{"formula": "Cl substitutional for Si at the C11b WSi₂ (211) twin boundary", "case": "one solute per 0.85 nm² of boundary area", "xc": "r2SCAN meta-GGA", "remark": "not checked against measurements", "Rice-Wang change in the work of separation per solute atom (negative if embrittling) (solute left where the cleavage finds it) [eV]": -2.72, "change in the work of separation per area (solute left where the cleavage finds it) [J/m²]": -0.51, "free-surface segregation energy from a substitutional site in bulk WSi2 (negative if bound) (solute left where the cleavage finds it) [eV]": -4.65}